| compound | case | theory | remark | shortest C-N distance from the solute [angstrom] | net atomic charge of the C solute (Bader) [e] | site volume of the C solute from Voronoi tessellation [Å^3] |
|---|---|---|---|---|---|---|
| C at the Ir(111)/TiN(111) coincidence interface with N-terminated TiN | most stable site, one solute atom per 1.02 nm², matched at 16:13 surface cells, rotated by 13.9°, TiN strained by 0.8% and 0.8% | r2SCAN | an idealized interface, with no sites tried inside the TiN | 1.23 | 0.72 | 15.4 |